First-principles data

* Mn_3 on clean C54 TiSi₂(001): r2SCAN+rVV10 (remark: the thin slab distorts; the surface is metastable, as it has a lower form; this method missed its lab check; reactions weren't searched for, so a lower one may exist) energy of the surface-bond-breaking configuration relative to the lowest-energy intact configuration -1.26 eV
* gas-phase Rh(CH₃)₂Cl···Al(CH₃)₃ adduct formed prior to ligand exchange to Rh(CH₃)₃ and Al(CH₃)₂Cl, singlet spin state: ωB97M-V//ωB97X-D3(BJ) (remark: not checked against measurements) ΔH(298 K) relative to separated reactants -111.2 kJ/mol
* nickel disilicide (NiSi₂) (space group Fm3̄m), In_Si center, element-rich limits at μ_i = μ_i(pure element) or where a vacancy formation energy reaches zero, other compounds neglected: PBEsol on r2SCAN geometries (remark: not checked against measurements) defect formation energy of dissolved In, Ni-rich chemical potentials, bulk In reference 0.30 eV, defect formation energy of dissolved In, Si-rich chemical potentials, bulk In reference 0.98 eV
* Ti₂AlC (space group P6₃/mmc), Crᵢ migration: r2SCAN Cr magnetic moment in the lowest-energy configuration 3.15 Bohr magnetons, ΔV_rel (ground state) 11.3 Å3, shortest Cr–Al interatomic distance in the most stable configuration 2.38 angstrom, shortest Cr–Ti interatomic distance in the most stable configuration 2.61 angstrom
* interstitially incorporated Ni in amorphous Y₂O₃, E_F at midgap: r2SCAN+rVV10 on r2SCAN geometries (remark: not checked against measurements; a learned potential made the glass) q of the most stable charge state 1 e
* gallium(III) phosphide (GaP) (space group F4̄3m), shear plane (111), shear direction [1̄1̄2], remaining stresses zero: r2SCAN Cauchy shear stress τ under 1.4% shear deformation 0.68 GPa, Cauchy shear stress τ under 3.5% shear deformation 1.76 GPa, Cauchy shear stress τ under 7% shear deformation 3.65 GPa, Cauchy shear stress τ under 10.5% shear deformation 5.64 GPa, Cauchy shear stress τ under 14% shear deformation 7.70 GPa, Cauchy shear stress τ under 17.5% shear deformation 9.74 GPa
* single palladium adatom at an A-type step, with its square microfacet, on Ag(111): transition-state theory on RPBE with r2SCAN+rVV10's prefactor (remark: the same calculation in r2SCAN+rVV10 missed its lab check on barriers) downhill hop rate across the step edge, per path, 25 °C 120 s⁻¹, downhill hop rate across the step edge, per path, 100 °C 13000 s⁻¹, downhill hop rate across the step edge, per path, 250 °C 2.7e+06 s⁻¹, downhill hop rate across the step edge, per path, 400 °C 5.2e+07 s⁻¹
* α-quartz SiO2 (space group P3221), C on O's site next to Zr on Si's site, charge +1, spin 1/2, about C1 symmetry, nucleus: Si with 3 O at 1.60 to 1.72 Å and 1 C at 1.82 Å, 1.82 Å from the atom with the most spin: r2SCAN on HSE06 geometries (remark: a lower, rearranged state exists; the isotropic part lacks core polarization) A_iso(²⁹Si) 27.4 MHz, anisotropic HF interaction constant b for ²⁹Si (defined by A∥ = a + 2b) -3.61 MHz
* In-Ga-Zn oxide (amorphous, 1:2:1 metal atomic ratio), Zn atom (with a share of the trapped electrons; neighbours O at 1.97, 2.11 and 2.15 Å; nearest metal Ga at 2.58 Å; 1.71 Å from the defect) at an O vacancy holding one H (charge -1; as H on metal; the missing O was bonded to 1 In, 1 Ga and 1 Zn; nearest metals Ga at 1.6 Å, Zn at 1.7 Å, In at 2.5 Å, Zn at 3.2 Å and Ga at 3.2 Å): HSE06 ΔSCF on r2SCAN geometries (remark: not checked against measurements; a learned potential made the glass; metals trap two of the electrons, and in HSE06 such forms are almost never as stable as charge +1; without the cell's charged background, about 0.2 eV higher per unit of positive charge) E_B(Zn 2p) − ⟨E_B(Zn 2p, defect-free film)⟩ -0.24 eV
* amorphous Ga-Zn-O with Ga:Zn = 5:1, Ga atom (bonded to 5 O; 3.23 Å from the defect) at interstitial H (charge -1; as a hydroxyl; nearest metals Ga at 2.4 Å, Ga at 2.5 Å, Ga at 2.9 Å, Ga at 3.0 Å and Ga at 3.2 Å): HSE06 on r2SCAN geometries (remark: such values missed their lab check; a learned potential made the glass; metals trap two of the electrons; includes a lasting rearrangement of the glass) ⁷¹Ga NMR quadrupolar coupling parameter C_Q 20.9 MHz
* amorphous Ta3N5, reaction Ta-N + H2 → Ta-H + H-N of one molecule with one Ta-N bond, at one 2.18 Å bond picked as typical, with the attacked Ta bonded to 6 N, and the leaving N to 3 Ta at angles of 92° and 95° to the bond: PBE0-D3(BJ) on r2SCAN+rVV10 geometries (remark: the same calculation in r2SCAN+rVV10 missed its lab check on reaction energies; a learned potential made the glass; other bonds change too; the search is unsure in glasses with a metal; the attacked bond doesn't fully break) energy of reaction from the separated gas molecule and glass, negative when energetically favored 0.37 eV
* gaseous ScH(NMe2)2⁺, doublet, cation of: bis(dimethylamido)hydridoscandium: ωB97X-D3(BJ) zero-point energy 4.557 eV
* interstitial H near the interface of Si3N4 on the polar faces of GaN, 5.0 Å into the amorphous Si3N4 from interface 1, the Ga face, (0001), of GaN against Si3N4, bonded to 1 N at charge +1, bonded to 1 Si at charge -1: HISS (remark: one site in one model; its depth differs with its charge; the same calculation in HSE06 missed its lab check) effective electron correlation energy, U_eff, of the defect in charge state 0 -3.48 eV
* clean (101)-oriented anatase-type TiO₂ surface, surface Ti atom (bonded to 5 O, and to F of the adsorbate; 0.8 Å below the adsorbate-free surface's top heavy atom) beside intact adsorbed HF, coverage 0.86 × 10¹⁴ cm⁻²: r2SCAN ΔSCF on r2SCAN+rVV10 geometries (remark: its lab check passed, but had no case like this; its calibration, in a metal, may not carry over; less sure for a transition metal in a compound) Ti 2p3/2 BE (vs. E_vac of the adsorbate-free surface, one-point calibration to experiment) 463.43 eV
* gas-phase reaction between MoOCl₄ and HF yielding the addition product Mo(OH)Cl₄F: PBE0-D3(BJ)//ωB97X-D3(BJ) (remark: not checked against measurements) 298 K reaction enthalpy 54.3 kJ/mol
* encounter complex of GaF₃ and SiHCl preceding the gas-phase insertion that yields Ga(SiHClF)F₂, singlet spin state: PW6B95-D3(BJ)//ωB97X-D3(BJ) (remark: not checked against measurements) ΔH(298 K) relative to separated reactants -146.4 kJ/mol
* Si₂H₆(ads) → SiH₃SiH₂(ads) + H(ads) on TaSi₂(101̄2) (Si termination, Cl precoverage 9.2 nm⁻²), supercell area of 1.53 nm²: harmonic transition-state theory on r2SCAN+rVV10//rev-vdW-DF2 (remark: the same calculation in rev-vdW-DF2 missed its lab check on clean surfaces' barriers; the layer has a lower arrangement that the search missed; the surface itself rearranges; counts from the reactant's rearranged layer; the top may be too high, as its layer is in a higher form than the reactant's; may include a further rebuilding of the surface; the layer is metastable; no saddle was found on the path) log10 of the probability of reaction per impinging gas molecule at 300 °C, provided the layer does not block it -16.3
* α-beryllia, Bᵢ center, charge state +3, free-carrier scattering neglected, defect concentration 1 × 10²⁰ cm⁻³, directionally averaged: PBEsol (partly with r2SCAN force constants) + T-matrix and Boltzmann transport (remark: the same calculation in r2SCAN missed its lab check on dopants that give free carriers; the defect's scattering is probably a little low) κ_lat at 300 K with boundary scattering (L = 20 nm) 38.1 W m-1 K-1, κ_lat at 300 K with boundary scattering (L = 100 nm) 73.5 W m-1 K-1, κ_lat at 300 K with boundary scattering (L = 1000 nm) 116 W m-1 K-1
* second transition state in the aqueous cleavage of the Si-H bond of Si(OH)-H on an edge of a ten-atom cage cut from silicon and capped with H, as on a (100) face (a cluster model of silicon) by F⁻ with NH4⁺, 3 further explicit waters, etchant at 1 mol/L, its parts already together, associative path; at this point: Si-H breaks and H transfer: ωB97M-V/SMD//B3LYP-D4 WBI of the Si–H bond to the leaving group 0.27, central Si atomic charge (IAO) 1.07 e, intrinsic atomic orbital (IAO) charge of the departing hydrogen -0.28 e
* hydroxylated wurtzite ZnO(0001), with 5.6 bridging OH per nm², O atom (bonded to H and O, and to Zn of the surface; donating an H bond to O; one of 2 alike) of intact adsorbed H2O2, coverage 0.92 per nm²: PBEsol ΔSCF on r2SCAN+rVV10 geometries (remark: not checked against measurements; the slab has an unscreened polarization field; at best metastable, as a reacted form is lower; a bond of the surface opens; less sure, as electrons probably drifted into a level that the hole pulls down) ΔE_B(O 1s) relative to gas-phase H₂O₂ (O bonded to H and O) -5.10 eV
* gaseous TiCl(OMe)3, name: chlorotrimethoxotitanium: binary-encounter-Bethe (BEB) theory on G0W0 levels//ωB97X-D3(BJ) (remark: not checked against measurements) 100 eV total electron ionisation (EI) cross-section 21.2 Å², 200 eV total electron ionisation (EI) cross-section 17.3 Å², 500 eV total electron ionisation (EI) cross-section 10.4 Å², 1000 eV total electron ionisation (EI) cross-section 6.38 Å²
* initially clean Al(111) surface with Cl at a coverage of 3.6 × 10¹⁴ cm⁻², recoil ejection of Cl from the surface, Cl knocked outward at 0° to the surface normal, no atom higher, 1 Cl-Al bond to the substrate, 0.83 nm² supercell at 0 K: r2SCAN molecular dynamics (remark: this method missed its lab check on differences between elements' cohesive energies) threshold recoil energy (at which the Cl leaves as fragment of 1 Cl and 1 Al) 4.03 eV
* monoclinic zirconium oxide (space group P2₁/c), nearest-neighbor Ta_Zr–Y_Zr pair, charge +1, spin 1/2, about C1 symmetry, nucleus: O with 2 Zr at 2.17 to 2.19 Å and 1 Y at 2.36 Å, with the most spin: r2SCAN on HSE06 geometries quadrupolar coupling constant χ of oxygen-17 -12.3 MHz, N↑ − N↓ in the atom's Voronoi cell 0.693 electrons
* AlH₂I/D0_23-ZrAl₃(110) (Al-terminated): detailed balance with unit sticking on r2SCAN+rVV10//rev-vdW-DF2 (remark: the same calculation in rev-vdW-DF2 missed its lab check on binding energies) base-10 logarithm of the desorption rate constant in s⁻¹ at 200 °C -9.0, base-10 logarithm of the desorption rate constant in s⁻¹ at 300 °C -4.4, base-10 logarithm of the desorption rate constant in s⁻¹ at 400 °C -1.2
* reaction Ru(C2H5)Cp(CO)2* → RuCp(CO)2* + C2H5* on Ru(10-15) precovered with 8.9 NH per nm², supercell area of 1.69 nm²: r2SCAN+rVV10//rev-vdW-DF2 (remark: the same calculation in rev-vdW-DF2 missed its lab check on clean surfaces' barriers) reaction barrier measured from the adsorbed reactant 1.67 eV, E_TS − E(gas-phase reactant) -0.38 eV
* Al(CH₃)₂Cl* → Al(CH₃)₂* + Cl* on Al/Rh-terminated RhAl(110) with 3.0 preadsorbed PF₃ per nm², supercell area of 1.01 nm²: r2SCAN+rVV10//rev-vdW-DF2 (remark: the same calculation in rev-vdW-DF2 missed its lab check on clean surfaces' barriers; the saddle has no imaginary mode on a rigid slab) reaction barrier measured from the adsorbed reactant 0.28 eV, E_TS − E(gas-phase reactant) -1.44 eV, transition-state destabilisation relative to the clean surface, both energies referenced to the gas (positive = less stable) 0.39 eV
* monoclinic HfO₂, space group P21/c, with Ga on 9.38% and V on 9.38% of cation sites, fully relaxed, single Hf₂₆Ga₃V₃O₆₄ SQS: r2SCAN+rVV10 volumetric mass density 9.254 g/cm3, effective phonon frequency of the polar modes 322 cm^-1
* amorphous In-Zn oxide (In:Zn = 5:1), In atom (bonded to 5 O and 1 H; to 6 O without the defect; 1.99 Å from the defect) at interstitial H (charge -1; as H on metal; nearest metals In at 1.9 Å, In at 2.0 Å, In at 2.9 Å, In at 3.1 Å and In at 3.3 Å): r2SCAN (remark: not checked against measurements; a learned potential made the glass; usually not the lowest form at this charge; includes a lasting rearrangement of the glass; without the cell's charged background, about 0.2 eV higher per unit of positive charge; with the core hole its sign may differ) In 1s XPS binding energy shift (initial-state approximation) referenced to the mean of all In sites in the defect-free film -0.31 eV, In 1s BE shift (initial state only, same atom, defective minus pristine) -0.02 eV
* gaseous GeCl2(NMe2), name: dichloro(dimethylamido)germanium: G0W0@ωB97X-D3(BJ)//ωB97X-D3(BJ) (remark: not checked against measurements) binding energy of the occupied level numbered 7 from the HOMO, degenerate sets counted once 12.3 eV, binding energy of the occupied level numbered 8 from the HOMO, degenerate sets counted once 12.5 eV, binding energy of the occupied level numbered 9 from the HOMO, degenerate sets counted once 12.8 eV, binding energy of the occupied level numbered 10 from the HOMO, degenerate sets counted once 13.0 eV, binding energy of the occupied level numbered 11 from the HOMO, degenerate sets counted once 13.1 eV, binding energy of the occupied level numbered 12 from the HOMO, degenerate sets counted once 13.4 eV
* aminated monoclinic HfO2(001), with 3.8 bridging NH2 and 3.8 bridging OH per nm², then modified (added HF: 0.9 per nm²), recoil ejection of F from the surface, single trajectory, F bonded to 2 Hf atoms of the slab and 1.60 Å lower than the highest atom, given 10.18 eV of kinetic energy along the outward normal, 1.06 nm² supercell, T = 0 K: r2SCAN molecular dynamics (remark: the fragment may still share charge with the slab where its flight was stopped) instantaneous E_k of F in the surface-normal direction at 5.38 fs 9.31 eV, instantaneous E_k of F in the surface-normal direction at 11.12 fs 7.96 eV, instantaneous E_k of F in the surface-normal direction at 16.24 fs 7.11 eV, instantaneous E_k of F in the surface-normal direction at 22.74 fs 6.37 eV, instantaneous E_k of F in the surface-normal direction at 28.41 fs 5.85 eV, instantaneous E_k of F in the surface-normal direction at 35.51 fs 5.31 eV
* amorphous In-Zn-O with In:Zn = 2:1, O atom (bonded to 3 In; 3.25 Å from the defect) at interstitial H (charge -1; as a hydroxyl; nearest metals Zn at 2.5 Å, Zn at 2.6 Å, In at 2.7 Å, In at 2.8 Å and In at 2.9 Å): r2SCAN (remark: such values missed their lab check; a learned potential made the glass; metals trap two of the electrons, and in HSE06 such forms are almost never as stable as charge +1; includes a lasting rearrangement of the glass) nuclear quadrupole coupling constant C_Q of ¹⁷O 3.66 MHz, η (EFG) 0.62
* GB diffusion of Ti in the Σ5 (310)[001] symmetric tilt GB of fcc Ir: r2SCAN (remark: this method missed its lab check) relative energy of substitutional Ti, referenced to the most stable Ti state there 0.00 eV, E(Ti_Ir + V_Ir pair) − E(most stable Ti state there) 1.38 eV, relative energy of the Ti interstitial or interstitialcy, referenced to the most stable Ti state there 1.54 eV